formula, space group, case, functional, remark, result
monoclinic IO2F, "Cc, monoclinic", +2% (010) biaxial strain, LDA, -, calculated energy band gap 2.44 eV
Na2HgGeTeSSe2, P1, -, r²SCAN, -, calculated energy band gap 0.69 eV
rhombohedral KAlSbH, "R3m, rhombohedral", +1% (0001) biaxial strain, PET-OMat-S (machine-learned potential), -, mean atomic volume 27.2 Å³ per atom
In5As3SO2, Pmm2, -, r²SCAN, -, theoretical density 4.958 g/cc; mean NN distance 2.321 Å; a-axis lattice constant 3.967 Å; b-axis lattice constant 12.54 Å; c 5.810 Å; average distance from S to its 2 nearest neighbors 2.394 Å
tetragonal lithium cobalt gallium selenide LiCo2GaSe4, "I-42m, tetragonal", -, HSE06, -, mean atomic volume 22.9 Å³ per atom
HfNb3PtIn, P1, -, PBEsol, -, frequency of the lowest Γ-point optical mode (negative values denote imaginary frequencies) 56.16 cm^-1
rhombohedral InAl3P2Sb2, "R3m, rhombohedral", "(0001) plane strained biaxially by +1.5%, remaining dimensions unchanged", PBEsol, without LO-TO splitting, highest optical phonon frequency at Γ 415 cm^-1
orthorhombic ordered Sr0.25Ca0.75S, "Cmmm, orthorhombic", -, PBEsol, -, mean atomic volume 23.4 Å³ per atom
CdI2-type HfS2, -, +1.5% uniaxial deformation along [11-20], rev-vdW-DF2, -, E_strained − E_unstrained 1.960 meV/atom; uniaxial stress (tension positive) 1.949 GPa
La2ScSnN, P4/mmm, -, AM05, "doubtful: the average over energy may be far from the value at the Fermi level itself, and can even change the other way", density of states within about 0.2 eV of the Fermi energy 0.891 states/eV per atom
monoclinic Sc6Bi2SbS3, "C2/m, monoclinic", -, MS1, -, mean atomic volume 21.9 Å³ per atom
rhombohedral indium gold aluminum arsenide In3Au3AlAs7, "R3m, rhombohedral", -, HSE06, -, calculated energy band gap 0.00 eV
orthorhombic cesium gold iodide Cs3Au2I, "Immm, orthorhombic", -, MS1, -, mean atomic volume 55.1 Å³ per atom
tetragonal K2Li2SeTe, "P4mm, tetragonal", -1.2% uniaxial deformation along [110], r²SCAN, -, a-axis lattice constant 4.639 Å; c 7.536 Å; theoretical density 3.058 g/cc; mean NN distance 2.943 Å; minimum first-shell distance around Te 2.810 Å; distance from tellurium to the furthest atom in its first coordination sphere 2.810 Å
rhombohedral ordered Sb0.5As0.5Bi3, "R3m, rhombohedral", -, HSEsol, -, calculated energy band gap 0.00 eV
trigonal FeCu3C6N6, "P-31m, trigonal", -, PBEsol, -, net spin moment 0.06 μB/atom
InGa4As5, I-4, -, GFN1-xTB (tight binding), without LO-TO splitting, highest optical phonon frequency at Γ 239 cm^-1
Ru2Ir, P-6m2, -, PBEsol, without LO-TO splitting, highest optical phonon frequency at Γ 266 cm^-1
cubic Mo-Pt-Ir compound Mo6PtIr, "Pm-3, cubic", -, BEEF-vdW, -, mean atomic volume 15.7 Å³ per atom
hexagonal Fe-Pb-Sn compound Fe3PbSn2, "P6/mmm, hexagonal", -, HSE06, not the ground state; doubtful, formation energy per atom 0.08 eV atom⁻¹
Mo4Ag, I4/m, -, PBEsol, without LO-TO splitting, highest optical phonon frequency at Γ 228 cm^-1
BaCdS2O8, R-3, -, PBEsol, -, electron band mass 0.59 m_e
monoclinic Li2Tl2STe3, "C2, monoclinic", "(001) plane strained biaxially by +1%, remaining dimensions unchanged", HSE06, -, frequency of the lowest Γ-point optical mode (negative values denote imaginary frequencies) 43.04 cm^-1
monoclinic Ga3GeCN3, "Pm, monoclinic", -, PBEsol, -, formation energy per atom -0.32 eV atom⁻¹
rhombohedral cesium potassium palladium hydride CsKPdH2, "R3m, rhombohedral", -, PET-OMat-S (machine-learned potential), -, VRH shear modulus G 4.06 GPa; isotropic Young's modulus in the Voigt–Reuss–Hill (VRH) scheme 10.87 GPa; elastic modulus C11 15.93 GPa; elastic modulus C12 9.64 GPa; elastic modulus C13 7.47 GPa; elastic modulus C33 21.05 GPa
ScTiAg4Al2, P4/mmm, -, PBEsol, -, density of states within about 0.2 eV of the Fermi energy 0.339 states/eV per atom
Ga4PAsSb2, Pmm2, on the lattice of In4PAsSb2, LDA, -, calculated energy band gap 0.00 eV
tetragonal indium aluminum arsenide In5AlAs6, "P-4m2, tetragonal", -, HSE06, -, calculated lowest direct bandgap 0.714 eV
Mo2WRu3Ni6, C2/m, -, PBEsol, -, mean atomic volume 12.3 Å³ per atom
tetragonal Zr-Pd-Ag compound Zr2Pd3Ag, "P4mm, tetragonal", -, r²SCAN, -, ab-plane electron-phonon resistivity at 300 K 8.382 μΩ·cm; phonon-limited resistivity along the c axis at 300 K 12.51 μΩ·cm; e-ph coupling constant 0.139; electron mean free path at 300 K 20.96 nm
orthorhombic Ta-Nb-Cr-Mo compound TaNb2Cr2Mo, "Cmmm, orthorhombic", +1.2% (010) biaxial strain, PBEsol, -, mean atomic volume 15.3 Å³ per atom
monoclinic strontium phosphide SrP, "C2/m, monoclinic", -, HSE06, -, formation energy per atom -0.92 eV atom⁻¹